formula  space group  system  method  remark  result  lab value
Tl3SeF  P21/m  -  AM05  doubtful: it includes the strain energy of another functional's geometry  heat of formation -0.87 eV atom⁻¹  -
Te (001) surface  Pm-3m, cubic  16.2 Å film  r2SCAN+SOC  doubtful  vacuum work function 4.70 eV  Te (phase not stated): work function = 4.95 eV (listed as electronic, not thermal, work function)
La4CoBi2 (100) surface  I4/mmm, tetragonal  7.4 Å film  HSE  -  vacuum work function 3.02 eV  -
Ta5Ga3 (101) surface  I4/mcm, tetragonal  11.3 Å film  HSE12s  -  vacuum work function 4.29 eV  -
MgRh2Si (110) surface  Fm-3m, cubic  4.2 Å film  r²SCAN  -  E_surf 1.47 J/m²  -
SrRhGa3  I4mm, tetragonal  neutral vacant Rh site (Va_Rh), 25-atom cell  rev-vdW-DF2  -  density of states within about 0.4 eV of the Fermi energy 0.528 states/eV per atom  -
Ba2IrO4  I4/mmm  C substituting for O (next to 1 Ir), 1 in 20  HSE  -  substitution energy E_sub 5.27 eV  -
In7GaSe8  -  neutral vacant In site (Va_In) (site 3 of 3) in a sheet, 32-atom cell, from the pure elements  GGA-PBEsol  -  defect formation enthalpy ΔH_f 2.33 eV  -
beta-Al2TiO5  -  Cd replacing Al (Cd_Al), 1 in 12  r²SCAN  -  total spin moment per cell 1 Bohr magnetons; largest atomic spin magnetic moment 0.204 Bohr magnetons  -
CdZn4SeTe4 (11-20) surface  R3m, rhombohedral  6.4 Å film  HSE  -  theoretical smallest direct gap 2.536 eV  -
HgZnSe2  P-4m2, tetragonal  neutral antisite Hg on the Se sublattice (Hg_Se), 32-atom cell  HSE  -  theoretical widest band gap in the vicinity of the Fermi level 0.632 eV; theoretical energy separation between the highest filled and lowest empty states 0.632 eV  -
Cd2HgTe3  Cc, monoclinic  -  r²SCAN  -  heat of formation -0.44 eV atom⁻¹  -